Calculated properties

Q: What does PBEsol give for CaOsS3 in Pm-3m (remark: doubtful: it includes the strain energy of another functional's geometry)?
A: The energy relative to the I4/mcm phase is 352.6 meV atom⁻¹.

Q: What does PBE give for orthorhombic lanthanum scandium oxide?
A: The energy relative to the I4/mcm phase is -57.36 meV atom⁻¹.